Simulation summary

DFT (PBE) predicts that the (0 0 1) surface plane of magnesium ditantalate (P4₂/mnm) (18.4 Å film) (remark: doubtful: it includes the strain energy of another functional's geometry) has a surface energy of 1.96 J/m².
DFT (PBEsol) gives the (1 1 0) surface plane of thortveitite-type cadmium pyrovanadate (10.9 Å film) a surface energy of 0.45 J/m².
PW91 gives the (0 1 0) surface plane of ditantalum pentoxide (Cmmm) (19.5 Å film) (remark: doubtful: it includes the strain energy of another functional's geometry) a surface energy of 0.64 J/m².
DFT (r2SCAN) gives the (0 0 1) surface plane of stannic sulfide (Fd3̄m) (5.2 Å film) a surface energy of 0.38 J/m².
DFT (r2SCAN) gives the (1 1 0) surface plane of Ag1 Cu1 Ni1 Sn1 (F4̄3m) (4.4 Å film) a surface energy of 0.94 J/m².
DFT (PBEsol) gives the (112̄0) surface plane of Ge1 Ni2 Pt2 Si1 (P3m1) (7.8 Å film) a surface energy of 1.80 J/m².
DFT (r2SCAN) gives the (1 1 1) surface plane of Ca1 Cd3 (Pm3̄m) (10.5 Å film) (remark: doubtful: it includes the strain energy of another functional's geometry) a surface energy of 0.53 J/m².
vdW-DF gives the (1 1 0) surface plane of Ge1 Si1 W1 (I4mm) (4.6 Å film) (remark: doubtful: it includes the strain energy of another functional's geometry) a surface energy of 1.61 J/m².
RPBE gives the (0 1 0) surface plane of monoclinic caustic soda (P2₁/m) (6.7 Å film) (remark: doubtful) a surface energy of 0.42 J/m².
DFT (r2SCAN) gives the (0 1 0) surface plane of C1 Ge2 Si1 (Cm) (7.9 Å film) (remark: doubtful: it includes the strain energy of another functional's geometry) a surface energy of 1.11 J/m².
MACE-MPA-0 (machine-learned potential) gives the (1 1 0) surface plane of alpha-thorium(IV) silicate (10.1 Å film) a surface energy of 1.11 J/m².
DFT (PBEsol) gives the (0 1 0) surface plane of C1 N2 Nb3 (Amm2) (13.7 Å film) a surface energy of 3.39 J/m².
DFT (PBE) gives the (1 0 1) surface plane of copper monoxide (P4₂/mmc) (5.0 Å film) a surface energy of 0.68 J/m².
DFT (PBEsol) gives the (0 1 0) surface plane of ordered Zr₀.₅Ti₀.₅Si₂ (Amm2) (7.2 Å film) (remark: doubtful: it includes the strain energy of another functional's geometry) a surface energy of 2.14 J/m².
SevenNet-0 (machine-learned potential) gives the (112̄0) surface plane of copper indium oxide (R3m) (6.9 Å film) a surface energy of 0.41 J/m².
DFT (PBEsol) gives the (112̄0) surface plane of hexagonal delafossite copper scandium oxide (4.8 Å film) a surface energy of 1.21 J/m².
MACE-MPA-0 (machine-learned potential) predicts that the (0 0 1) surface plane of rutile-type silicon(IV) oxide (4.0 Å film) has a surface energy of 2.74 J/m². As measured, SiO2 (phase not stated) has a mean surface energy of 0.287 J/m².
DFT (LDA) predicts that the (100) surface of BaCuTeF (P4/nmm) (8.6 Å film) has a surface energy of 0.49 J/m².
DFT (LDA) predicts that the (112̄0) surface plane of hexagonal iron monoselenide (5.7 Å film) (remark: doubtful: it includes the strain energy of another functional's geometry) has a surface energy of 1.01 J/m².
DFT (PBEsol) predicts that the (1 0 0) surface plane of ordered Hf₀.₅Ti₀.₅Si (Pmn2₁) (3.7 Å film) has a surface energy of 2.17 J/m².
SevenNet-0 (machine-learned potential) predicts that the (1 1 0) surface plane of Fe2 Pd1 Pt1 (Pmmm) (4.3 Å film) has a surface energy of 1.25 J/m².
SevenNet-0 (machine-learned potential) gives the (112̄0) surface plane of Al1 O3 Ti1 (R3̄) (7.4 Å film) a surface energy of 1.21 J/m².
MACE-MPA-0 (machine-learned potential) gives the (1 0 0) surface plane of ordered Sn₀.₅Si₀.₅O₂ (P4̄2₁m) (4.5 Å film) a surface energy of 0.33 J/m².
PET-OMat-S (machine-learned potential) predicts that the (1 1 0) surface plane of Co1 Fe3 Ni2 (Pmmm) (4.1 Å film) has a surface energy of 2.11 J/m².
rev-vdW-DF2 gives the (100) surface of Ga2AlNAs2 (I-4m2) (5.7 Å film) a surface energy of 0.83 J/m².
DFT (PBE) predicts that the (112̄0) surface plane of La1 N5 Y4 (R3̄m) (3.5 Å film) has a surface energy of 1.31 J/m².
DFT (PBEsol) predicts that the (112̄0) surface plane of C2 Hf1 Si1 (R3m) (8.2 Å film) has a surface energy of 1.65 J/m².
MACE-MPA-0 (machine-learned potential) gives the (0 0 1) surface plane of vanadium(IV) oxide(B) (18.5 Å film) a surface energy of 0.54 J/m².
DFT (r2SCAN) gives the (001) surface of HfVSe4 (P21/c) (6.0 Å film) (remark: doubtful: it includes the strain energy of another functional's geometry) a surface energy of 0.56 J/m².
DFT (r2SCAN) predicts that the (110) surface of AlN (Fm-3m) (12.9 Å film) (remark: doubtful: it includes the strain energy of another functional's geometry) has a surface energy of 3.51 J/m².
DFT (PBEsol) predicts that the (100) surface of tetragonal SrTiO3 (I4/mcm) (11.0 Å film) has a surface energy of 1.08 J/m².
DFT (PBE) predicts that the (0001) surface plane of ilmenite-type magnesium metagermanate (9.3 Å film) has a surface energy of 0.89 J/m².